| compound | system | functional | remark | migration barrier [eV] | migration volume (positive if pressure raises the barrier) [Å3] | ∂Em/∂ε_biax in the (001) plane, tensile strain positive [meV/%] | change in migration barrier per unit tensile strain, uniaxial stress along [100] [meV/%] |
|---|---|---|---|---|---|---|---|
| wurtzite beryllia | interstitial Na diffusion, path: the lowest for long-range travel within one plane, charge +1 | hybrid DFT (HSE06) | not checked against measurements | 0.55 | 0.2 | 97 | 36 |